We ran r²SCAN+rVV10 on one H2O molecule in amorphous H12Si108 (a-Si:H, 10 at.% H) (at one cell's bottleneck, in a ring of 10 Si atoms, centred 1.96 Å from the nearest atom of the undisturbed glass, closest contact O to Si 1.94 Å, at the transition state) (remark: a learned potential made the glass; bonds of the glass change; for the intact gas, which may also react with the glass; the gas is partly an ion, which semilocal DFT favours; a lower path may be missing) and found that its Bader charge of the molecule is -0.31 e, its longest bond length in the molecule is 1.020 Å, its largest displacement of an atom of the glass is 0.63 Å and its strain energy of the glass is 1.31 eV.

When one HCl molecule in a-C:H with 36 at.% H (modeled as C96H54) (at one cell's bottleneck, in a ring of 17 C atoms, centred 1.51 Å from the nearest atom of the undisturbed glass, closest contact H to C 1.92 Å, at the transition state) is calculated with r²SCAN+rVV10 (remark: the glass is a bond-switching model; for the intact gas, which may also react with the glass), the Bader charge of the molecule is -0.05 e, the bond length in the molecule is 1.312 Å, the largest displacement of an atom of the glass is 0.75 Å and the strain energy of the glass is 1.21 eV.

We ran r²SCAN+rVV10 on one N2 molecule in amorphous SiO2 (at one cell's lowest site, centred 3.1 Å from the nearest atom of the undisturbed glass, closest contact N to O 3.07 Å, at rest) (remark: a learned potential made the glass) and found that its Bader charge of the molecule is 0.00 e, its bond length in the molecule is 1.112 Å, its largest displacement of an atom of the glass is 0.04 Å and its strain energy of the glass is 0.00 eV.

We ran r²SCAN+rVV10 on one CO molecule in amorphous SiOCN with 11% H (modelled as Si40O40N18C10H14) (at one cell's lowest site, centred 3.09 Å from the nearest atom of the undisturbed glass, closest contact C to H 2.60 Å, at rest) (remark: the glass is a bond-switching model; for the intact gas, which may also react with the glass) and found that its Bader charge of the molecule is -0.01 e, its bond length in the molecule is 1.134 Å, its largest displacement of an atom of the glass is 0.16 Å and its strain energy of the glass is 0.01 eV.

We ran r²SCAN+rVV10 on one N2 molecule in amorphous SiO2 with one OH group per six Si atoms (Si36O75H6 model) (saddle-point configuration at the bottleneck of a single glass model, ring made of 7 Si and 7 O, centered 2.06 Å from the nearest atom of the undeformed glass, closest gas–glass pair N–H at 2.26 Å) (remark: the glass is a bond-switching model) and found that its Bader charge of the molecule is -0.04 e, its bond length in the molecule is 1.114 Å, its largest displacement of an atom of the glass is 0.48 Å and its strain energy of the glass is 0.50 eV.

We ran r²SCAN+rVV10 on one H2O molecule in methyl-terminated OSG (SiCOH) with Me/Si ≈ 0.67 (Si27C18O45H54 cell) (site of lowest insertion energy in one supercell, nearest atom of the unperturbed glass 2.23 Å from its center, tightest contact H–O 1.88 Å, thermal motion neglected) (remark: the glass is a bond-switching model) and found that its Bader charge of the molecule is -0.02 e, its longest bond length in the molecule is 0.971 Å, its largest displacement of an atom of the glass is 0.36 Å and its strain energy of the glass is 0.07 eV.

When one N2 molecule in amorphous silicon oxycarbide with 9% C and no H (modelled as Si42C10O64) (at one cell's lowest site, centred 3.22 Å from the nearest atom of the undisturbed glass, closest contact N to O 3.04 Å, at rest) is calculated with r²SCAN+rVV10 (remark: the glass is a bond-switching model; for the intact gas, which may also react with the glass), the Bader charge of the molecule is -0.01 e, the bond length in the molecule is 1.112 Å, the largest displacement of an atom of the glass is 0.02 Å and the strain energy of the glass is 0.00 eV.

When one NH3 molecule in amorphous SiN:H containing 20 at.% hydrogen (modeled as Si44N62H26) (site of lowest insertion energy in one supercell, nearest atom of the unperturbed glass 2 Å from its center, tightest contact N–H 1.86 Å, thermal motion neglected) is calculated with r²SCAN+rVV10 (remark: the glass is a bond-switching model; for the intact gas, which may also react with the glass), the Bader charge of the molecule is 0.03 e, the longest bond length in the molecule is 1.022 Å, the largest displacement of an atom of the glass is 0.11 Å and the strain energy of the glass is 0.08 eV.

We ran r²SCAN+rVV10 on one CO2 molecule in organosilica glass (SiCOH) with equimolar CH3 and Si (model composition Si22C22O33H66) (site of lowest insertion energy in one supercell, nearest atom of the unperturbed glass 2.13 Å from its center, tightest contact C–H 2.56 Å, thermal motion neglected) (remark: the glass is a bond-switching model) and found that its Bader charge of the molecule is -0.04 e, its longest bond length in the molecule is 1.170 Å, its largest displacement of an atom of the glass is 0.81 Å and its strain energy of the glass is 0.08 eV.

We ran r²SCAN+rVV10 on one N2 molecule in SiBCN glass (H atomic fraction 8%, model stoichiometry Si28B24N54C8H10) (at one cell's bottleneck, in a ring of 3 Si, 4 B, 1 C and 6 N atoms, centred 1.4 Å from the nearest atom of the undisturbed glass, closest contact N to H 1.91 Å, at the transition state) (remark: the glass is a bond-switching model; for the intact gas, which may also react with the glass) and found that its Bader charge of the molecule is -0.09 e, its bond length in the molecule is 1.113 Å, its largest displacement of an atom of the glass is 0.70 Å and its strain energy of the glass is 0.64 eV.

We ran r²SCAN+rVV10 on one HF molecule in hybrid organosilica glass (SiCOH) with CH2 substituted for one in four bridging oxygens (simulation cell Si32C16O48H32) (site of lowest insertion energy in one supercell, nearest atom of the unperturbed glass 2.38 Å from its center, tightest contact H–O 1.61 Å, thermal motion neglected) (remark: the glass is a bond-switching model) and found that its Bader charge of the molecule is -0.06 e, its bond length in the molecule is 0.963 Å, its largest displacement of an atom of the glass is 0.07 Å and its strain energy of the glass is 0.07 eV.

When one N2 molecule in vitreous Si2N2O (site of lowest insertion energy in one supercell, nearest atom of the unperturbed glass 2.48 Å from its center, tightest contact N–O 2.48 Å, thermal motion neglected) is calculated with r²SCAN+rVV10 (remark: a learned potential made the glass; for the intact gas, which may also react with the glass), the Bader charge of the molecule is -0.07 e, the bond length in the molecule is 1.111 Å, the largest displacement of an atom of the glass is 0.16 Å and the strain energy of the glass is 0.16 eV.

We ran r²SCAN+rVV10 on one Cl2 molecule in F-doped silicon oxide (SiOF) with 7 at.% F (amorphous Si36F8O68 model) (transition-state structure in the ring of 9 Si and 9 O forming one cell's limiting constriction, whose centre lies 2.36 Å from the nearest atom of the undistorted network, shortest contact 2.72 Å from guest Cl to host O) (remark: the glass is a bond-switching model) and found that its Bader charge of the molecule is 0.01 e, its bond length in the molecule is 1.965 Å, its largest displacement of an atom of the glass is 0.84 Å and its strain energy of the glass is 0.62 eV.

We ran r²SCAN+rVV10 on one CH4 molecule in amorphous hydrogenated silicon carbonitride (a-SiCN:H) containing 21 at.% hydrogen (Si46N32C26H28 model) (guest stationary in the most stable position of one cell, its centre 2.19 Å from the nearest atom of the empty glass, nearest guest–host pair H–H at 2.01 Å) (remark: the glass is a bond-switching model; for the intact gas, which may also react with the glass) and found that its Bader charge of the molecule is -0.01 e, its longest bond length in the molecule is 1.097 Å, its largest displacement of an atom of the glass is 0.06 Å and its strain energy of the glass is 0.01 eV.

When one N2 molecule in vitreous Si4O5N2 (at one cell's bottleneck, in a ring of 6 Si, 3 N and 3 O atoms, centred 2.06 Å from the nearest atom of the undisturbed glass, closest contact N to N 2.38 Å, at the transition state) is calculated with r²SCAN+rVV10 (remark: a learned potential made the glass), the Bader charge of the molecule is -0.11 e, the bond length in the molecule is 1.114 Å, the largest displacement of an atom of the glass is 0.53 Å and the strain energy of the glass is 0.92 eV.

When one H2O molecule in Si28B6P4O75 model of BPSG with three B and two P for every 14 Si (site of lowest insertion energy in one supercell, nearest atom of the unperturbed glass 1.99 Å from its center, tightest contact H–O 1.54 Å, thermal motion neglected) is calculated with r²SCAN+rVV10 (remark: the glass is a bond-switching model), the Bader charge of the molecule is -0.01 e, the longest bond length in the molecule is 1.022 Å, the largest displacement of an atom of the glass is 0.38 Å and the strain energy of the glass is 1.32 eV.

We ran r²SCAN+rVV10 on one H2O molecule in P-doped amorphous SiO2 (PSG) with eight Si atoms for every P atom (simulation cell Si32P4O74) (site of lowest insertion energy in one supercell, nearest atom of the unperturbed glass 2.42 Å from its center, tightest contact H–O 1.67 Å, thermal motion neglected) (remark: the glass is a bond-switching model) and found that its Bader charge of the molecule is -0.01 e, its longest bond length in the molecule is 0.983 Å, its largest displacement of an atom of the glass is 0.34 Å and its strain energy of the glass is 0.18 eV.

We ran r²SCAN+rVV10 on one triplet O2 molecule in vitreous HfSiO4 (guest stationary in the most stable position of one cell, its centre 2.68 Å from the nearest atom of the empty glass, nearest guest–host pair O–O at 2.68 Å) (remark: a learned potential made the glass; the search can miss sites where the gas takes an electron or reacts) and found that its Bader charge of the molecule is -0.04 e, its share of the free molecule's spin that stays on it is 0.98, its bond length in the molecule is 1.223 Å, its largest displacement of an atom of the glass is 0.09 Å and its strain energy of the glass is 0.04 eV.

We ran r²SCAN+rVV10 on one N2 molecule in vitreous Ta2O5 (transition-state structure in the ring of 6 Ta and 6 O forming one cell's limiting constriction, whose centre lies 1.48 Å from the nearest atom of the undistorted network, shortest contact 2.38 Å from guest N to host O) (remark: a learned potential made the glass; bonds of the glass change; a lower path may be missing) and found that its Bader charge of the molecule is -0.07 e, its bond length in the molecule is 1.120 Å, its largest displacement of an atom of the glass is 1.12 Å and its strain energy of the glass is 1.33 eV.